DFT results

Compound & Case & Method & Remark & Result \\
\hline
AlCl3 adsorbed at the bare (110) facet of InAs & coverage 0.64 per nm², intact & r²SCAN+rVV10 & - & length of the shortest adsorbate-to-surface Cl-In bond 2.79 Å; length of the shortest adsorbate-to-surface Al-As bond 2.46 Å; largest change in aluminum-chlorine bond length on adsorption 0.128 Å \\
ZrCl4 adsorbed on hydroxylated bixbyite In2O3(111), with 3.4 bridging OH per nm² & coverage 0.56 per nm², intact & r²SCAN+rVV10 & at best metastable, as a reacted form is lower in r2SCAN+rVV10; a bond of the surface opens & length of the shortest adsorbate-to-surface Cl-In bond 2.67 Å; length of the shortest adsorbate-to-surface Zr-O bond 2.03 Å; d_min(H···Cl) for O-H···Cl hydrogen bonds donated by the surface 2.44 Å; largest change in zirconium-chlorine bond length on adsorption 0.267 Å \\
ZnCl2 on clean amorphous InGaZnO4 & coverage 0.86 per nm², intact & r²SCAN+rVV10 & one small patch, and a learned potential made the glass & length of the shortest adsorbate-to-surface Cl-In bond 2.61 Å; length of the shortest adsorbate-to-surface Cl-Zn bond 2.33 Å; length of the shortest adsorbate-to-surface Zn-O bond 1.91 Å; largest change in zinc-chlorine bond length on adsorption 0.330 Å \\